Ga3AsS2 [P3m1] by r²SCAN => density-of-states mass of the holes 1.93 mₑ, holes' distance to the next band at their edge 0.00 eV, holes' least distance to the next band, among the states near their edge 0.00 eV, mean electron mass within the layers 0.19 mₑ
ScInSi2Te6 [R3] by r²SCAN => density-of-states mass of the holes 5.93 mₑ, holes' distance to the next band at their edge 0.30 eV, holes' least distance to the next band, among the states near their edge 0.00 eV, complexity factor of the electrons 10.1
ScGeTe3 [R-3] by r²SCAN => density-of-states mass of the holes 1.56 mₑ, holes' distance to the next band at their edge 0.00 eV, holes' least distance to the next band, among the states near their edge 0.00 eV, complexity factor of the electrons 9.0
YCuS2 (yttrium copper sulfide) [P3m1] by r²SCAN => density-of-states mass of the holes 1.287 mₑ, holes' distance to the next band at their edge 0.00 eV
wurtzite boron monophosphide by r²SCAN => density-of-states mass of the holes 0.674 mₑ, holes' distance to the next band at their edge 0.00 eV
GaAlTeO6 [P312] by GGA-PBE => density-of-states mass of the holes 14.08 mₑ, holes' distance to the next band at their edge 0.56 eV